When 119Sn Mössbauer spectroscopy of RaSrHfSnO6 (F-43m, No. 216) is calculated with r2SCAN, the Sn Mössbauer isomer shift with respect to CaSnO3 or SnO2 is 0.03 mm/s and the nuclear quadrupole splitting of Sn is 0.00 mm/s. We ran r2SCAN on 119Sn Mössbauer spectroscopy of Au2InSn (Pm, No. 6) and found that its Sn Mössbauer isomer shift with respect to CaSnO3 or SnO2 is 2.41 mm/s, its nuclear quadrupole splitting of Sn is 0.37 mm/s, its electric field gradient (EFG) Vzz at tin nuclei is -4.32 ×10²¹ V/m² and its EFG asymmetry parameter η at the Sn site is 0.43. When 119Sn Mössbauer spectroscopy of BaSn (I4_1/amd, No. 141) is calculated with r2SCAN, the Sn Mössbauer isomer shift with respect to CaSnO3 or SnO2 is 2.09 mm/s, the nuclear quadrupole splitting of Sn is 1.99 mm/s, the electric field gradient (EFG) Vzz at tin nuclei is -21.8 ×10²¹ V/m² and the EFG asymmetry parameter η at the Sn site is 0.80. We ran r²SCAN+rVV10 on the 119Sn Mössbauer spectrum of Sn2SiS4 (Cm) and found that its Sn Mössbauer isomer shift with respect to CaSnO3 or SnO2 is 3.68 mm/s, its nuclear quadrupole splitting of Sn is -0.58 mm/s, its electric field gradient (EFG) Vzz at tin nuclei is 6.44 ×10²¹ V/m² and its EFG asymmetry parameter η at the Sn site is 0.74. When 119Sn Mössbauer spectroscopy of YAgSnS3 (Pnma, No. 62) is calculated with r2SCAN, the Sn Mössbauer isomer shift with respect to CaSnO3 or SnO2 is 2.95 mm/s, the nuclear quadrupole splitting of Sn is 1.25 mm/s, the electric field gradient (EFG) Vzz at tin nuclei is -14.8 ×10²¹ V/m² and the EFG asymmetry parameter η at the Sn site is 0.36. When 119Sn Mössbauer spectroscopy of RuSn2 (I4/mcm, No. 140) is calculated with r2SCAN, the Sn Mössbauer isomer shift with respect to CaSnO3 or SnO2 is 1.93 mm/s, the nuclear quadrupole splitting of Sn is 1.00 mm/s, the electric field gradient (EFG) Vzz at tin nuclei is -11.9 ×10²¹ V/m² and the EFG asymmetry parameter η at the Sn site is 0.30. When 119Sn Mössbauer spectroscopy of PtCuZn3Sn2 (P6_3/mmc, No. 194) is calculated with r2SCAN, the Sn Mössbauer isomer shift with respect to CaSnO3 or SnO2 is 1.83 mm/s, the nuclear quadrupole splitting of Sn is -0.26 mm/s, the electric field gradient (EFG) Vzz at tin nuclei is 3.15 ×10²¹ V/m² and the EFG asymmetry parameter η at the Sn site is 0.00. We ran r2SCAN on 119Sn Mössbauer spectroscopy of HfSnF6 (C2/m, No. 12) and found that its Sn Mössbauer isomer shift with respect to CaSnO3 or SnO2 is 4.71 mm/s, its nuclear quadrupole splitting of Sn is -0.01 mm/s, its electric field gradient (EFG) Vzz at tin nuclei is 0.144 ×10²¹ V/m² and its EFG asymmetry parameter η at the Sn site is 0.06.